First-principles data

DFT-r2SCAN run on Cu (Fm-3m), cleavage along a (100) plane doped with Ir at Cu sites, 3.92 Ir atoms/nm² (1 per 4 primitive surface cells), charge-neutral supercell, cleaved between atomic layers 1.79 Å apart, Ir on the relaxed cleavage surface finished: workfunction (of the face with Ir) = 5.02 eV
RPBE on rescaled PBEsol geometries run on Co (P63/mmc), (30-32) facet, unreconstructed stepped surface, (10-11) terraces with closely spaced top two planes, PBEsol minimum-energy edge termination with 8-fold coordinated Co as its least coordinated atom (remark: not checked against measurements) finished: workfunction = 4.56 eV [experiment: Co (hcp, P63/mmc): work function = 5 eV]
DFT-r2SCAN run on ZrN (Fm-3m), (210) facet, optimized 1×1 slab, 15.4 Å thick, cut between layers with spacing d = 1.03 Å, Zr + N termination at both top and bottom (remark: r2SCAN probably overstates the clean faces' magnetism) finished: workfunction = 2.30 eV [experiment: ZrN (Fm-3m): work function = 3.9 eV]
DFT-r2SCAN run on Mo (Im-3m), cleavage along a (100) plane doped with Rh at Mo sites, 2.52 Rh atoms/nm² (1 per 4 primitive surface cells), charge-neutral supercell, cleaved between atomic layers 1.58 Å apart, Rh on the relaxed cleavage surface (remark: r2SCAN probably overstates the clean faces' magnetism) finished: workfunction (of the face with Rh) = 3.81 eV
DFT-PBEsol run on WSi2, (4 3 -1) face, C11b structure, unreconstructed, vicinal to (110), lowest-energy step termination in PBEsol at midway chemical potentials, least-coordinated atom Si with 5 neighbours, stoichiometric (remark: not checked against measurements) finished: workfunction = 4.47 eV